Mn_Zn substitutional defect at the 180° DW on (21-30) in wz-ZnO (an IDB* with a kink every 2½ cells, whose step moves those kinks, charge 0, one defect per 89 Å² of wall) was studied in LDA on r2SCAN+rVV10 geometries (remark: not checked against measurements), where its barrier for the wall to step through the defect (easier direction) equals 0.490 eV, its barrier for the wall to step through the defect (harder direction) equals 0.490 eV, its highest overall climb for the wall to pass the defect (easier direction) equals 0.546 eV, its highest overall climb for the wall to pass the defect (harder direction) equals 0.562 eV and its barrier for the same area of wall without the defect equals 0.524 eV. Zn_Al substitutional defect at the 180° DW on (10-10) in wz-AlN (the zigzag inversion boundary IDB*, charge -1, one defect per 185 Å² of wall, wall moving held flat) was studied in r2SCAN+rVV10 (remark: not checked against measurements; uncorrected for its images' field, which can attract the wall), where its barrier for the wall to step through the defect (easier direction) equals 5.646 eV, its barrier for the wall to step through the defect (harder direction) equals 5.874 eV, its highest overall climb for the wall to pass the defect (easier direction) equals 6.128 eV and its highest overall climb for the wall to pass the defect (harder direction) equals 6.143 eV.